crystal; symmetry; case; functional; result
cubic Al1 Mo6 Ti1; Pm-3; uniaxial strain ε = +3% along [111]; EAM (force field); volume 16.6 Å3/atom
tetragonal Cd5 O1 Se4; I4/mmm; -; MACE-MPA-0 (machine-learned potential); "modulus of rigidity (Hill average) 25.43 GPa; isotropic Young's modulus in the Voigt–Reuss–Hill (VRH) scheme 66.14 GPa; single-crystal elastic constant C11 97.12 GPa; single-crystal elastic constant C12 42.67 GPa; single-crystal elastic constant C13 35.98 GPa; single-crystal elastic constant C33 78.02 GPa"